Calculated properties

Ca4MgAg (space group P4/mmm, #123) by PBEsol → formation energy -0.12 eV atom⁻¹
BaSrCrNbO6 (space group F-43m, #216) by PBEsol (remark: not the ground state) → formation energy -2.86 eV atom⁻¹
Rb2Cd2SSe2 (space group C2/m, #12) by r2SCAN+D3(BJ)-ATM → formation energy -1.09 eV atom⁻¹
Sc4SbS2 (space group Cmcm, #63) by r2SCAN → formation energy -1.62 eV atom⁻¹
Pd2Au5AgHg (space group Cm, #8) by PET-OMAD-S (machine-learned potential) → formation energy -0.08 eV atom⁻¹
ilmenite-type CaSnO3 by BLYP (remark: doubtful: it includes the strain energy of another functional's geometry) → formation energy -2.22 eV atom⁻¹
NaBeP (space group P4/nmm) by PBEsol → formation energy -0.47 eV atom⁻¹
CoPt3 (space group P4/mmm, #123) by PET-OMat-S (machine-learned potential) → formation energy -0.08 eV atom⁻¹
Ni7Li3Cu2 (space group Pmm2, #25) by PBEsol → formation energy 0.01 eV atom⁻¹
In3Al2P2As3 (space group Imm2, #44) by HSE06 → formation energy -0.45 eV atom⁻¹
Pb3Sn2S3Se2 (space group I4mm, #107) by PET-MAD-S 1.6 (machine-learned potential) → formation energy -0.58 eV atom⁻¹
Mg2MnIBr5 (space group Cm, #8) by SCAN+rVV10 → formation energy -1.63 eV atom⁻¹